DFT results

We ran DFT (r2SCAN) on TaRu [Pmma, no. 51] and found that its calculated band gap with spin-orbit coupling is 0.00 eV.

We ran r2SCAN+rVV10 on MnFeSe2 [P-4m2] and found that its field gradient Vzz (Se) is -6.64 ×10²¹ V/m² and its field gradient's asymmetry (Se) is 0.95.

When Zr₂CoRhAs₂ [Pm, no. 6] is calculated with DFT (r2SCAN), the electron density of states mass is 2.9 m_e, the effective density of conduction states at 300 K is 1.3e+20 per cm³, the distance to the next conduction band is 0.17 eV, the hole mass is 0.86 m_e, the hole density of states mass is 1.3 m_e and the effective density of valence states at 300 K is 3.7e+19 per cm³.

We ran DFT (r2SCAN) on NbFe₂B [Cmcm, no. 63] and found that its elastic constant (C44) is 146 GPa, its elastic constant (C55) is 175 GPa and its elastic constant (C66) is 175 GPa.

We ran DFT (r2SCAN) on CaZnIn₃ [I4mm, no. 107] and found that its permittivity at 633 nm (ε1) is -2.8 and its permittivity at 633 nm (ε2) is 31.

When Eu3S2F4 [I4/mmm] is calculated with DFT (r2SCAN), the energy of formation is -3.40 eV/atom.

We ran DFT (r2SCAN) on ordered Ta₀.₅Nb₀.₅Ir [P4/mmm, no. 123] and found that its absorption of a small sphere in water (400 to 700 nm) is 8.1 μm²/μm³ and its absorption of a small sphere in water (700 to 1350 nm) is 7.8 μm²/μm³.

When La₃Pd₂ZnIn₃ [P6̄2m, no. 189] is calculated with DFT (r2SCAN), the nearest neighbours (Zn–In) is 2.83 Å, the nearest neighbours (Pd–In) is 2.99 Å and the nearest neighbours (La–Pd) is 3.14 Å.

We ran r2SCAN+rVV10 on Fe2NbTe3 [P21/m] and found that its mean Bader basin volume (Fe) is 13.1 Å³, its mean Bader basin volume (Nb) is 15.2 Å³ and its mean Bader basin volume (Te) is 34.4 Å³.

When Ba2Au6InSi [R-3m] is calculated with DFT (r2SCAN), the quadrupole coupling size (In) is 133 MHz, the highest NQR line (In) is 22.1 MHz, the field gradient Vzz (Si) is 1.88 ×10²¹ V/m² and the field gradient's asymmetry (Si) is 0.00.

We ran hybrid DFT (HSE06) on MnGa₂O₄ [Imma, no. 74] and found that its calculated band gap is 1.38 eV.

We ran DFT (r2SCAN) on MgZn₃Al [P2₁/m, no. 11] and found that its reflectance (450 nm) is 82 %, its reflectance (550 nm) is 79 %, its reflectance (633 nm) is 76 % and its reflectance (650 nm) is 76 %.

When VCuGaAl [Pmmm] is calculated with DFT (r2SCAN), the mean Bader charge (V) is 0.56 e, the mean Bader charge (Cu) is -0.84 e, the mean Bader charge (Ga) is -0.70 e and the mean Bader charge (Al) is 0.98 e.

When PdSc6S4 [Cmcm] is calculated with DFT (r2SCAN), the unscreened plasma energy of free electrons is 2.51 eV, the least unscreened plasma energy over polarisations is 1.89 eV, the lowest plasmon is 12.42 eV, the plasmonic quality −ε1/ε2 at 633 nm is 0.51, the sunlight absorbed by an opaque piece is 44 % and the daylight through a 10 nm film is 48 %.

When AuAsS₄ [P1̄, no. 2] is calculated with r2SCAN+rVV10, the mean electron mass is 1.00 m_e.

When Ag₇Te₃Se [Cm, no. 8] is calculated with r2SCAN+rVV10, the states at Fermi level with spin-orbit coupling is 0.36 per eV per atom.